Calculations on gallium replacing palladium (Ga_Pd) in Pd₃In₇ (space group No. 229) (site fraction 1/12) with DFT (r2SCAN) (remark: doubtful) yield a substitution energy of 1.82 eV.

Calculations on a (11-20) film of Zr₃O (~11 Å thick, outermost Zr replaced by Sn) with DFT (PBEsol) yield an average nearest-neighbour interatomic distance of 2.242 Å, a thickness excluding van der Waals radii of 10.27 Å and a substituent–host nearest-neighbor distance in the film of 2.392 Å.

Calculations on neutral argon at an interstitial site (Arᵢ) in MgMoF₆ (space group No. 148) (32-site supercell) with MGGAC yield a D(E) averaged from about 0.4 eV below to about 0.4 eV above EF of 0.196 states/eV per atom, a spin polarization near EF of 100 %, a total spin moment per cell of 8 Bohr magnetons and a largest local magnetic moment (spin contribution) of 1.758 Bohr magnetons.

Calculations on InGeS3 (space group P-31m) with rVV10 yield a mh* (harmonic average over directions) of 1.094 m0.

Calculations on tellurium replacing phosphorus (Te_P) (site 3 of 3) in Al₃NP₂ (space group No. 115) (site fraction 1/16) with DFT (PBEsol) (remark: doubtful) yield a total spin moment per cell of 0.173 Bohr magnetons and a largest local magnetic moment (spin contribution) of 0.003 Bohr magnetons.

With DFT (r2SCAN), we obtain for neutral antisite phosphorus on the arsenic sublattice (P_As) (site 4 of 4) in Al₄B₃P₃As₄ (space group No. 160) (supercell size: 56 atoms, reference: pure elements) an E_form of -0.61 eV.

Calculations on lead replacing silver (Pb_Ag) (4-fold site) in Ag₆SiSO₈ (space group No. 141) (site fraction 1/12) with DFT (r2SCAN) yield an a of 6.948 Å, a cell length c of 18.41 Å, an average of the 4 shortest interatomic distances from the doping site of 2.469 Å and a volumetric strain based on volume per atom of 2.411 %.

With DFT (r2SCAN), we obtain for a neutral native lutetium interstitial (Luᵢ) in Ca₃Lu₄O₉ (space group No. 146) (supercell size: 32 atoms, reference: pure elements) an E_form of 2.05 eV.

With DFT-LDA, we obtain for iodine replacing sulfur (I_S) (site 3 of 7) in TaW₃S₇Te (space group No. 1) (site fraction 1/14) a D(E) averaged from about 0.4 eV below to about 0.4 eV above EF of 0.189 states/eV per atom.

With rMS-RPBEl, we obtain for a neutral Al-on-Ta antisite in Hf4Ta2Al3C3 (space group C2/c) (24-atom cell) a D(E) averaged from about 0.4 eV below to about 0.4 eV above EF of 0.340 states/eV per atom.

With DFT (r2SCAN), we obtain for S substituting for B in AlB2-type NbB2 (space group P6/mmm) (1 in 16) an a of 3.126 Å, a cell length c of 3.409 Å, an average of the 3 shortest interatomic distances from the doping site of 1.969 Å and a volumetric strain based on volume per atom of 4.197 %.

Calculations on the (10-10) facet of Pd₇Cu₄Ga (space group No. 164) (11.0 Å thick film) with PET-OMAD-S (machine-learned potential) yield a surface energy γ of 1.69 J/m^2.